{"formula": "LaYCo", "sg": "Immm", "case": "+1.6% [100] uniaxial strain, lateral dimensions fixed", "xc": "DFT-r2SCAN", "mean distance to the nearest neighbour [Å]": 2.693, "shortest distance from La to its first shell of neighbours [Å]": 2.634, "longest distance from La to its first shell of neighbours [Å]": 2.634}
{"formula": "RbAgPo", "sg": "P4/nmm", "xc": "PET-MAD-S 1.6 (machine-learned potential)", "elastic constant C44 [GPa]": 7.55, "Poisson's ratio (Hill average)": 0.301, "longitudinal speed of sound in a polycrystal [km/s]": 2.330, "transverse speed of sound in a polycrystal [km/s]": 1.243, "elastic Debye temperature [K]": 126.4}
{"formula": "Sn2PbSi5", "sg": "Cmm2", "xc": "DFT-PBEsol", "remark": "metallic, and in good metals electrons carry most of the heat; the lattice part leaves out scattering by electrons, so may be too high", "lowest optical phonon at the zone centre (negative if imaginary) [cm⁻¹]": 31.54, "mean lattice thermal conductivity at 300 K [W/(m K)]": 10.29, "mean lattice thermal conductivity at 300 K with a single isotope of each element [W/(m K)]": 10.68}
{"formula": "ScSeF", "sg": "P63/mmc", "case": "on the lattice of YSeF", "xc": "DFT-HSE06", "calculated smallest direct gap [eV]": 2.171}
{"formula": "Mo2Pb3Sb", "sg": "Fmm2", "case": "on the lattice of Mo2Sn3Sb", "xc": "PET-OMat-S (machine-learned potential)", "lowest optical phonon at the zone centre (negative if imaginary) [cm⁻¹]": 68.60}
{"formula": "Rb2ZrCl2I4", "sg": "C2/m", "case": "+1% (001) biaxial strain", "xc": "DD-r²SCANH+SOC", "calculated smallest direct gap [eV]": 4.089}
{"formula": "PbSb2SnO6", "sg": "R3", "xc": "DFT-HSE06", "elastic constant C13 [GPa]": 24.30, "elastic constant C33 [GPa]": 52.01, "elastic constant C44 [GPa]": 6.96, "Poisson's ratio (Hill average)": 0.363, "longitudinal speed of sound in a polycrystal [km/s]": 3.469, "transverse speed of sound in a polycrystal [km/s]": 1.608}
{"formula": "GeP2", "sg": "Pa-3", "case": "at 4 GPa", "xc": "MACE-MPA-0 (machine-learned potential)", "remark": "without LO-TO splitting", "highest zone-center phonon [cm⁻¹]": 480}
{"formula": "ZrVNbN3", "sg": "P3m1", "case": "with the lattice vectors of ZrTiNbN3", "xc": "DFT-HSE06", "remark": "without LO-TO splitting", "highest zone-center phonon [cm⁻¹]": 534}
{"formula": "As3P", "sg": "P-1", "xc": "r²SCAN+D3(BJ)", "density [g/cm³]": 4.727, "mean distance to the nearest neighbour [Å]": 2.349, "lattice constant a [Å]": 5.765, "lattice constant b [Å]": 5.816, "lattice constant c [Å]": 5.818, "mean distance from P to its 3 nearest neighbours [Å]": 2.350}
{"formula": "BaSrZn", "sg": "P4/mmm", "xc": "PET-MAD-S 1.6 (machine-learned potential)", "remark": "without LO-TO splitting", "highest zone-center phonon [cm⁻¹]": 105}
{"formula": "Hf2ZrRh", "sg": "P4/mmm", "case": "ε_[110] = +1.6%, uniaxial", "xc": "SG4", "remark": "without LO-TO splitting", "highest zone-center phonon [cm⁻¹]": 188}
{"formula": "CsMgAgS2", "sg": "Cmme", "case": "-3% (010) biaxial strain", "xc": "DFT-r2SCAN", "remark": "without LO-TO splitting", "highest zone-center phonon [cm⁻¹]": 406}
{"formula": "BaNiPF", "sg": "P4/nmm", "case": "-0.8% (001) biaxial strain", "xc": "DFT-PBEsol", "density of states within about 0.2 eV of the Fermi level [states/eV per atom]": 0.424, "energy relative to the unstrained cell [meV/atom]": 0.838, "mean in-plane stress, positive in tension [GPa]": -0.991}
{"formula": "ordered BaMg2Se2.5S0.5", "sg": "C2", "xc": "DFT-PBEsol", "mean electronic relative permittivity": 5.937, "long-wavelength refractive index (mean over directions)": 2.437}
{"formula": "InZrAg", "sg": "P63/mmc", "case": "with the lattice vectors of MgZrAg", "xc": "DFT (LDA)", "density of states within about 0.2 eV of the Fermi level [states/eV per atom]": 0.710}
{"formula": "NbRh", "sg": "P21/m", "xc": "DFT-r2SCAN", "formation energy [eV per atom]": -0.46}
{"formula": "Li2AlRhO4", "sg": "P2/m", "xc": "SevenNet-0 (machine-learned potential)", "shear modulus (Hill average) [GPa]": 57.27, "Young's modulus (Hill average) [GPa]": 148.2, "Poisson's ratio (Hill average)": 0.293, "longitudinal speed of sound in a polycrystal [km/s]": 6.419, "transverse speed of sound in a polycrystal [km/s]": 3.471, "elastic Debye temperature [K]": 553.0}
{"formula": "HgAs2", "sg": "Fmmm", "xc": "r²SCAN+rVV10+SOC", "formation energy [eV per atom]": 0.33}
{"formula": "ordered SnS0.5Se0.5Te", "sg": "P3m1", "xc": "rVV10", "remark": "doubtful: it relaxed to a cell whose proportions differ from the given one's by over 8%", "volume [Å³ per atom]": 28.6}
{"formula": "Mg4NiRh", "sg": "Cmmm", "case": "-2% (010) biaxial strain", "xc": "DFT-HSE06", "volume [Å³ per atom]": 16.4}
{"formula": "CaAg4Zn2", "sg": "I4/mmm", "xc": "DFT-r2SCAN", "lattice constant a [Å]": 6.973, "lattice constant c [Å]": 5.278, "density [g/cm³]": 7.793, "mean distance to the nearest neighbour [Å]": 2.754}
{"formula": "Li3AlGa2O6", "sg": "C2/m", "xc": "CAM-B3LYP", "calculated smallest direct gap [eV]": 10.14}
{"formula": "SbAsN6", "sg": "R3", "xc": "r²SCAN+D4", "remark": "doubtful", "mean electronic relative permittivity": 8.742, "long-wavelength refractive index (mean over directions)": 2.957}